With HISS, we obtain for missing oxygen atom in a low-density amorphous InGaZnO4 network of 4.75 g/cm³ (sample #8 (168 atoms), Fermi level at the CBM, relative to ½O2) (remark: a learned potential made the glass; not checked against measurements; the highest saddle's energy is only estimated; corrected for the glass's own relaxation; a lower path may be missing) an E_f + Em (lowest formation energy, long-range migration barrier), q = +2 of 5.32 eV. Calculations on Sr2Pt2In in No. 15 (r2SCAN-optimized geometry with lattice parameters b < c < a) with r2SCAN + SOC yield a mean Fermi velocity vF of 3.89 ×10⁵ m/s. With B3LYP-D4/C-PCM with no outer waters, we obtain for C4H7NO4(aq) (singlet, closed by a hydrogen bond from an acidic OH to another of its oxygens, protonated at amine N and carboxyl O; ligand, in any protonation state: L-aspartate) a r(N–H) for the most positive H of 1.030 Å and a zero-point energy of 326.2 kJ/mol. With optB88-vdW//rev-vdW-DF2, we obtain for the reaction Ti(Cp)* → Ti(cyclo[CCHCHCHCH])* + H* on Si-terminated C54-TiSi2(111) (remark: the same calculation in rev-vdW-DF2 missed its lab check; the barrier may be too low, as DFT didn't follow the whole path) a transition-state energy relative to the adsorbed reactant of 1.94 eV. Calculations on Ru(10-11) with adsorbed CHCCHCCCHCHO with optB88-vdW//rev-vdW-DF2 (remark: the same calculation in rev-vdW-DF2 missed its lab check) yield an E_ads (negative if bound) of -7.22 eV and a formation energy referenced to gas-phase CH4, H2O and H2 of 6.29 eV. With HSE06, we obtain for the silicon vacancy complexed with an interstitial hydrogen atom in 4H-SiC (4H polytype, charge 0, spin 3/2, on the hexagonal site of Si, about C3v symmetry, nucleus: Si with 4 C at 1.85 to 1.89 Å, 1.85 Å from the atom with the most spin, mean of 3 alike) (remark: a state with opposed spins is lower; not HSE06's ground state; the isotropic part lacks core polarization) an eigenvalue of A(²⁹Si) closest to zero of 10.4 MHz, an intermediate-magnitude principal value of the ²⁹Si hyperfine tensor of 10.5 MHz and a ²⁹Si A-tensor eigenvalue of greatest magnitude of 10.8 MHz. With a collision-limit estimate on PBE0-D3(BJ), we obtain for the gas-phase reaction ZrMe(OMe)3 → ZrMe(OMe)2 + OMe (remark: not checked against measurements) a log10 of the upper limit to the high-pressure-limit rate constant (s⁻¹) at 200 °C of -32.5, a log10 of the upper limit to the high-pressure-limit rate constant (s⁻¹) at 300 °C of -23.4 and a log10 of the upper limit to the high-pressure-limit rate constant (s⁻¹) at 400 °C of -17.0. Calculations on an O atom (bonded to 1 In and 3 Zn; 2.89 Å from the defect) at interstitial H (charge -1; as H on metal; nearest metals Zn at 1.7 Å, In at 1.8 Å, In at 3.1 Å, Zn at 3.1 Å and In at 3.3 Å) in amorphous In-Zn oxide (In:Zn = 1:1) with r2SCAN (remark: not checked against measurements; a learned potential made the glass; usually not the lowest form at this charge; includes a lasting rearrangement of the glass; without the cell's charged background, about 0.2 eV higher per unit of positive charge; with the core hole its sign may differ) yield an initial-state oxygen 1s core-electron binding energy minus its mean value in the film without defects of -0.01 eV and an initial-state O 1s core-level binding energy shift relative to the same atom in the defect-free structure of -0.09 eV.